Calculated properties

PBEsol+D3 run on La₂NCl₃ in #72, neutral interstitial Cl, 24-atom cell, from the pure elements (remark: doubtful: it includes the strain energy of another functional's geometry) finished: energy of formation = 0.03 eV
PBE run on β-zirconium monosilicide in #63, (010) face, 4.9 Å film finished: E_vac − E_F = 3.20 eV
PBEsol run on thallium lead iodide (TlPbI₃) in #63, (110) face, 13.1 Å film finished: E_surf = 0.18 J m-2
TPSS run on Sr2FeH6 in Fm-3m, (111) surface, 4.3 Å film (remark: doubtful) finished: ionization potential (IP) = 2.24 eV